Computed values

## LaCoPtSi2 [No. 129]
r2SCAN+rVV10 results
volume: 17 Å³ per atom

## Rb2Pt4SeS5 [No. 8]
HSE06 hybrid DFT results
volume: 25 Å³ per atom

## Ga4PBi3 [No. 215], fixed Ga4AsBi3 cell
DFT (PBEsol) results
density of states within about 0.2 eV of the Fermi level: 0.096 states/eV per atom

## Mg3Y4Fe2 [No. 10]
MS-B86bl results
volume: 25 Å³ per atom

## Ni6Zn2N [No. 123]
optB86b-vdW results
remark: doubtful: it includes the strain energy of another functional's geometry
energy of formation: -0.2 eV per atom

## C4H5NO4Se [No. 2], +2.4% axial strain along [010] at fixed cross-section
r2SCAN+D3(BJ) results
remark: doubtful: it relaxed to a cell whose proportions differ from the given one's by over 8%
computed smallest direct gap: 3.625 eV

## CdZnTe2 [No. 115]
PBEsol+SOC results
mean electron mass: 0.04 electron masses

## Bi2O2S [No. 58]
HSE06 hybrid DFT results
computed smallest direct gap: 2.094 eV

## Y2AuZn [No. 225]
BLYP results
energy of formation: -0.7 eV per atom

## Y4AuAsSe2 [Imma]
DFT (PBEsol) results
density of states within about 0.4 eV of the Fermi level: 0.708 states/eV per atom
energy relative to the P2/m order: 30.38 meV/atom

## C4H3Cl2NS [P21/c], at 6 GPa
HSE06+D3(BJ) results
computed band gap: 3.7 eV

## Pt3Au7 [No. 38], fixed Pt3Pd7 cell
r2SCAN meta-GGA results
density of states within about 0.2 eV of the Fermi level: 0.396 states/eV per atom

## LiSmSe2 [No. 166]
PET-OMat-S (machine-learned potential) results
elastic constant C44: 15.73 GPa
Poisson's ratio (Hill average): 0.264
longitudinal speed of sound in a polycrystal: 3.590 km/s
transverse speed of sound in a polycrystal: 2.033 km/s
elastic Debye temperature: 232.2 K

## Sr4Pd2Au [No. 166], R-3m-type order, 50% pairs of dissimilar atoms
r2SCAN meta-GGA results
volume: 30 Å³ per atom

## La2Ni2In [No. 127], +1.2% equibiaxial strain in (100)
MACE-MPA-0 (machine-learned potential) results
energy relative to the unstrained cell: 0.713 meV/atom
mean in-plane stress, positive in tension: 0.579 GPa

## Fe4Ti3Si [No. 229]
DFT (PBEsol) results
volume: 12 Å³ per atom